RuBaNa₂F₈ [No. 10] / DFT-r2SCAN / hole mass along the b-axis 5.3 m_e
beta-SiB₃ / DFT-r2SCAN / effective hole mass parallel to a 0.36 m_e / mh* (∥ c) 0.72 m_e / hole mass along the b-axis 5.5 m_e
WLuO₄Cl [No. 2] / DFT-r2SCAN / mh* (∥ c) 0.69 m_e / m* of holes at 12° from the normal to (100) 18 m_e / effective hole mass at 5 degrees from the direction perpendicular to the a–c plane 39 m_e
PaMo2O8 [Cm] / DFT-r2SCAN / hole mass along the b-axis 4.2 m_e / hole mass 13° off [101] 14 m_e
C₁₆H₂₆Cl₄N₂O₈Pt [No. 2] / r2SCAN+rVV10 / effective hole mass parallel to a 2.0 m_e
BeLi₄N₂ [No. 166] / DFT-r2SCAN / mh (∥ ab) 1.3 m_e / mh* (∥ c) 2.2 m_e
RePm₆O₁₂ [No. 148] / DFT-r2SCAN / mh (∥ ab) 27 m_e / mh* (∥ c) 6.8 m_e
CeLi₃S₃ [No. 148] / DFT-r2SCAN / mh (∥ ab) 28 m_e
Aurivillius-phase Ta₂Bi₂SrO₉ [No. 36] / DFT-r2SCAN / hole mass along the b-axis 2.9 m_e / mh* (∥ c) 3.5 m_e / effective hole mass parallel to a 6.9 m_e
alpha-RuP₄ / DFT-r2SCAN / mh at 38° to [001] 0.41 m_e / hole mass along the b-axis 0.66 m_e / m* of holes at 38° from the normal to (100) 0.87 m_e
MnCuYTe₃ [No. 63] / r2SCAN+rVV10 / effective hole mass parallel to a 0.21 m_e / mh* (∥ c) 1.2 m_e / hole mass along the b-axis 17 m_e
SrCoO3 [P63/mmc] / r2SCAN+U / mh (∥ ab) 2.8 m_e / mh* (∥ c) 4.0 m_e
BiSr₄Se₂I [No. 10] / r2SCAN+rVV10 / hole mass along the b-axis 0.15 m_e / hole mass 13° off [101] 1.5 m_e / hole mass 13° off [101̄] 2.8 m_e
InSr₃N₃ [No. 176] / DFT-r2SCAN / mh (∥ ab) 6.8 m_e / mh* (∥ c) 0.54 m_e
VCs₂Te₂Se [No. 12] / r2SCAN+rVV10 / hole mass along the b-axis 3.2 m_e / mh at 2° to [001] 24 m_e
C₂₀H₂₂Mo₂N₂O₈ [No. 2] / r2SCAN+rVV10 / hole mass 3° off [111] 13 m_e
PbPF₆Br [No. 1] / DFT-r2SCAN / [110] hole mass 0.92 m_e / hole mass 4° off [11̄0] 2.6 m_e
CoK₂Br₄ [No. 11] / r2SCAN+U+rVV10 / hole mass along the b-axis 5.4 m_e / hole effective mass perpendicular to the bc plane 6.9 m_e / mh* (∥ c) 12 m_e
Ba₃TeO₆ [No. 14] / DFT-r2SCAN / mh at 11° to [001] 5.4 m_e / hole mass along the b-axis 7.2 m_e / m* of holes at 11° from the normal to (100) 11 m_e
TeSe₂ [No. 14] / r2SCAN+rVV10 / hole mass 7° off [101] 0.53 m_e / hole mass along the b-axis 0.75 m_e / hole mass 21° off [101̄] 3.5 m_e
Se₂O₃F₂ [No. 2] / r2SCAN+rVV10 / hole mass 20° off [110] 2.4 m_e / hole mass 16° off [11̄1̄] 7.6 m_e / hole mass 16° off [101] 11 m_e
CuMg30AlO32 [P4/mmm] / DFT-r2SCAN / mh* (∥ c) 48 m_e
SnUIn₂Br₈ [No. 2] / r2SCAN+U / effective mass of holes at 13° to the b-axis 1.4 m_e / effective hole mass along a direction 23° from the a axis 2.7 m_e / hole mass 17° off [101̄] 4.0 m_e
HgPoCl [C2/m] / r2SCAN+rVV10 / hole mass along the b-axis 0.070 m_e / m* of holes at 4° from the normal to (100) 0.82 m_e / mh at 4° to [001] 7.0 m_e
AuRb₅Br₄ [No. 139] / r2SCAN+rVV10 / mh (∥ ab) 1.0 m_e
ZnBi₂S₄ [No. 12] / DFT-r2SCAN / mh at 18° to [001] 0.75 m_e / hole mass along the b-axis 1.1 m_e / m* of holes at 18° from the normal to (100) 1.2 m_e
FeCdCl₁₄ [No. 1] / r2SCAN+rVV10 / hole mass 27° off [101] 9.7 m_e / hole mass 17° off [101̄] 14 m_e / effective hole mass at 22 degrees from the direction perpendicular to the a–c plane 29 m_e
Sn₂Ca₅Te₂ [No. 64] / r2SCAN+rVV10 / mh* (∥ c) 1.7 m_e / hole mass along the b-axis 1.7 m_e / effective hole mass parallel to a 33 m_e
NpLi₅O₆ [No. 12] / DFT-r2SCAN / [101̄] hole mass 1.0 m_e / hole mass along the b-axis 3.6 m_e / [101] hole mass 5.0 m_e
C6H9NO7S [P-1] / r2SCAN+rVV10 / hole mass along the b-axis 4.3 m_e / m* of holes at 6° from the normal to (100) 27 m_e
NiP₂O₆ [No. 15] / r2SCAN+U / mh at 8° to [001] 7.4 m_e / hole mass along the b-axis 8.6 m_e / m* of holes at 8° from the normal to (100) 14 m_e
C10H10Br2CdN2 [Pnnm] / r2SCAN+rVV10 / mh* (∥ c) 0.42 m_e / effective hole mass parallel to a 22 m_e